Calculated properties

Within rev-vdW-DF2, Ta(N(CH3)2) adsorbed on N-terminated ε-TaN(10-11) is found to have a closest Ta(ads)–N(surf) contact of 2.01 Å, a shortest Ta_ads–Ta_surf distance of 2.86 Å, an intra-adsorbate Ta–N bond length of 1.99 Å and a maximum C-N bond length within the adsorbate of 1.46 Å.